Hf (P6₃/mmc), lithium impurity atoms dissolved
functional: r2SCAN
remark: this method missed its lab check
equilibrium activation energy of diffusion as an interstitial, from its most stable site: 2.23 eV

a-In-Ga-O (cation ratio In:Ga = 1:2), O atom (bonded to 1 In and 2 Ga; 3.15 Å from the defect) at interstitial H (charge -1; as a hydroxyl; nearest metals Ga at 2.4 Å, In at 2.7 Å, Ga at 2.8 Å, Ga at 3.1 Å and Ga at 3.2 Å)
functional: LAK on r2SCAN geometries
remark: such values missed their lab check; a learned potential made the glass; metals trap two of the electrons, and in HSE06 such forms are almost never as stable as charge +1; includes a lasting rearrangement of the glass
quadrupole coupling C_Q of ¹⁷O: 4.37 MHz

amorphous 2:3:1 indium-gallium-zinc oxide, Ga atom (bonded to 5 O at 1.85 to 2.02 Å), quenched structure 3, no defects
functional: r2SCAN
remark: such values missed their lab check; a learned potential made the glass
quadrupole coupling C_Q of ⁷¹Ga: -11.8 MHz
field-gradient asymmetry η: 0.74

diamond-cubic Ge (Fd-3m), S on Ge's site next to interstitial O, at the measured lattice, charge +1, spin 1/2, about C1 symmetry, nucleus: Ge with 3 Ge at 2.43 to 2.45 Å, with the most spin
functional: DD-PBE0 on HSE06 geometries
net spin on the atom (in its Voronoi cell): 0.333 electrons

glassy Ga₂O₃, Ga atom (bonded to 6 O at 1.86 to 2.21 Å), quenched structure 5, no defects
functional: HSE06 on r2SCAN geometries
remark: such values missed their lab check; a learned potential made the glass
quadrupole coupling C_Q of ⁷¹Ga: -18.3 MHz

amorphous 3:2:1 indium-gallium-zinc oxide, In atom (bonded to 5 O at 2.06 to 2.46 Å), quenched structure 8, no defects
functional: r2SCAN
remark: such values missed their lab check, which had only other elements; a learned potential made the glass
quadrupole coupling C_Q of ¹¹⁵In: -292 MHz
field-gradient asymmetry η: 0.81

Ta₅N₆ (P6₃/mcm), interstitial Cd (Cdᵢ) diffusion
functional: r2SCAN
remark: not checked against measurements; the ideal crystal is unstable in this method; may be a little too low, as the path may rely on the cell's periodic images
migration barrier (within the (001) plane): 4.38 eV
upper bound on the migration barrier (in all three dimensions): 8.75 eV
solution energy at the highest saddle (against bulk Cd): 8.66 eV

amorphous SiO₂ surface carrying 4.1 × 10¹⁴ OH/cm², band of the C-H stretch of CH bonded to two C and Hf (5 modes per cell) at the reacting site before the step O-H* + (O)2Hf(C5H5)(NMe2)* → (O)3Hf(C5H5)* + HNMe2 (earlier: HfCp(NMe2)3 binds at O-H and loses NMe2 as HNMe2, then the grafted group loses NMe2 as HNMe2 to another O-H), 1.5 nm² supercell
functional: r2SCAN+rVV10
remark: such values missed their lab check in r2SCAN+rVV10; one small patch, and a learned potential made the glass
harmonic wavenumber of the band's lowest mode: 3198 cm-1
harmonic wavenumber of the band's highest mode: 3230 cm-1

an adatom of I on free-standing monolayer 2H-MoTe2
functional: HSE06
remark: a further charge may be stable
highest stable charge: 1 e
lowest stable charge: -1 e

ZrC (Fm-3m), interstitial O (Oᵢ) diffusion, O substitutional on a C site by kick-out in the ground state, highest saddle of 3D migration, O coordinated by 1 C
functional: r2SCAN
Bader charge of O: -1.34 e
Bader volume of O: 8.8 Å³

polar orthorhombic (Pca21) HfO2 with La on 6.25% of the cation sites and W on 3.12% of the cation sites, stress-free, one quasi-random Hf29La2WO64 cell
functional: HSE06
mean static permittivity (at fixed strain): 23.5
static permittivity along the long axis a (at fixed strain): 19.9
static permittivity along b (at fixed strain): 26.2
static permittivity along the polar axis c (at fixed strain): 24.4

adsorbate-free Re(0001), reaction SiH4 → SiH3* + H* (dissociative adsorption), surface cell area 1.05 nm²
functional: RPBE//r2SCAN+rVV10
remark: not checked against measurements
adsorption energy before reaction (negative if bound): -1.93 eV
reaction energy (from the separated reactants to the product): -2.14 eV
reaction energy (from the separated reactants to the product, at the best site found): -2.18 eV

reaction CHCHCH* → C₂H₂* + CH* on Al/Cu-terminated η2-CuAl(001) (axes b < c < a)
functional: harmonic transition-state theory on RPBE//rev-vdW-DF2
remark: the surface itself rearranges
log10 of the forward rate constant in s⁻¹ (200 °C): -9.9
log10 of the forward rate constant in s⁻¹ (300 °C): -5.9
log10 of the forward rate constant in s⁻¹ (400 °C): -3.1
log10 of the backward rate constant in s⁻¹ (300 °C, per site at unit coverages): -1.8

O₃ on Ru(0001) + 1.9 chd/nm² precoverage, 1.59 nm² cell, chd: 1,3-cyclohexadiene
functional: optB88-vdW//rev-vdW-DF2
remark: the same calculation in rev-vdW-DF2 missed its lab check on clean surfaces; includes a transfer of charge that depends on the cell, and is probably overstated; an adsorbed state may be short-lived; only a state on top of the layer, and a chemisorbed one may have been missed; it may split as it lands
adsorption energy (negative if bound): -1.32 eV

lutetium-doped P6₃mc ZnO with 1.39% substitution on the zinc sublattice (5.9×10²⁰ dopant atoms/cm³), periodically repeated neutral dopants, lattice constants fixed at the undoped r2SCAN values, no SOC
functional: LAK on r2SCAN geometries
remark: not checked against measurements
shift on doping of the lowest level into which the valence band edge splits: -0.265 eV
spectral weight of the lowest level into which the valence band edge splits: 11 %
shift on doping of the second-lowest level into which the valence band edge splits: 0.013 eV
spectral weight of the second-lowest level into which the valence band edge splits: 84 %

H-containing amorphous SiBCN (8 at.% H, simulated as Si₂₈B₂₄N₅₄C₈H₁₀), reaction B-C + HBr → B-Br + H-C of one molecule with one B-C bond, at one 1.65 Å bond picked as typical, with the attacked B bonded to 2 N and 1 C, and the leaving C to 3 B and 1 Si at angles of 103°, 113° and 117° to the bond, before the molecule comes
functional: r2SCAN+rVV10
remark: the glass is a bond-switching model
Bader charge of the attacked B: 2.12 e
Bader charge of the leaving C: -2.61 e